KFe2PdBr8 (potassium iron palladium bromide) in Cm, no. 8; r2SCAN+U+rVV10 shifted to the HSE06 gap; refractive index at 589 nm (at 6° from a): 2.09; refractive index at 589 nm (along b): 2.16; refractive index at 589 nm (nearly perpendicular to the ab plane): 2.32
CsFeF4 (cesium iron fluoride) in P4/nmm, no. 129; hybrid DFT (HSE06); sizes of the largest moments within atomic spheres (Fe): 4.06 μB; sizes of the largest moments within atomic spheres (F): 0.12 μB
Ba3Ca4Ag4 intermetallic in Immm, no. 71; DFT (r2SCAN); colour CIELAB (L*): 84; colour CIELAB (a*): -2; colour CIELAB (b*): 22; colour CIELAB (C*): 22
Sr2Pd7 intermetallic in R-3m, no. 166; DFT (r2SCAN) (remark: metallic, and in good metals electrons carry most of the heat); bulk over shear modulus: 2.66; longitudinal sound speed: 4.29 km/s; transverse sound speed: 2.14 km/s; mean sound speed: 2.41 km/s; Debye temperature: 268 K; minimum lattice thermal conductivity: 0.67 W/(m K)
Mn4SiO7 in P63; r2SCAN+U; mean electron mass: 18.00 m_e
C26H24CuF2N4O8 in P-1; hybrid DFT (HSE06); theoretical band gap: 3.88 eV
Rb2AgPBr6 in Fm-3m, no. 225; r2SCAN+rVV10 shifted to the HSE06 gap; refractive index at long wavelengths: 2.52; electronic permittivity: 6.35; refractive index at 589 nm: 3.34; onset of direct absorption at 1 per μm: 2.29 eV; theoretical onset above band gap: 1.33 eV; onset of direct absorption at 10 per μm: 2.29 eV
Na2Mg2F7 in Fd-3m; DFT (r2SCAN); unscreened plasma energy of free electrons: 0.66 eV; lowest plasmon: 1.27 eV; width of clear window above plasmon: 13.83 eV; sunlight absorbed by an opaque piece: 84 %; daylight through a 10 nm film: 99 %; mean interband ε2 from 800 to 2500 nm: 1.4